Simulation summary

r2SCAN run on wurtzite AlN with Mg on 8.33% of the cation sites and Ti on 8.33% of the cation sites, (0001) film at +3% biaxial strain, one quasi-random Al40Mg4Ti4N48 cell (remark: the same calculation in r2SCAN+rVV10 missed its lab check) finished: kt² = 22.1 %
PBEsol run on Zn-Ti co-doped wurtzite GaN with 16.7% Zn and 16.7% Ti on the cation sites, (0001)-oriented film at -2% biaxial strain, single Ga32Zn8Ti8N48 special quasirandom structure (remark: not checked against measurements) finished: kt² = 0.8 %
PBEsol run on wz-ZnO with a cation-site Be concentration of 33.3%, stress-free, Zn32Be16O48 SQS supercell, one configuration (remark: not checked against measurements) finished: kt² = 4.1 %
r2SCAN run on Zn-Hf co-doped wurtzite AlN with 8.33% Zn and 8.33% Hf on the cation sites, (0001)-oriented film at -2% biaxial strain, single Al40Zn4Hf4N48 special quasirandom structure (remark: the same calculation in r2SCAN+rVV10 missed its lab check) finished: kt² = 4.8 %
r2SCAN run on Mg-Ge co-doped wurtzite AlN with 12.5% Mg and 12.5% Ge on the cation sites, stress-free, Al36Mg6Ge6N48 SQS supercell, one configuration (remark: the same calculation in r2SCAN+rVV10 missed its lab check) finished: kt² = 5.9 %
PBEsol run on Zn-Hf co-doped wurtzite AlN with 4.17% Zn and 4.17% Hf on the cation sites, stress-free, Al44Zn2Hf2N48 SQS supercell, one configuration (remark: the same calculation in r2SCAN+rVV10 missed its lab check) finished: kt² = 8.8 %
HSE06 run on Ca-Ti co-doped wurtzite AlN with 8.33% Ca and 8.33% Ti on the cation sites, stress-free, Al40Ca4Ti4N48 SQS supercell, one configuration (remark: the same calculation in r2SCAN+rVV10 missed its lab check) finished: kt² = 8.7 %
r2SCAN run on wurtzite AlN with Sr on 8.33% of the cation sites and Zr on 8.33% of the cation sites, stress-free, one quasi-random Al40Sr4Zr4N48 cell (remark: the same calculation in r2SCAN+rVV10 missed its lab check) finished: kt² = 6.1 %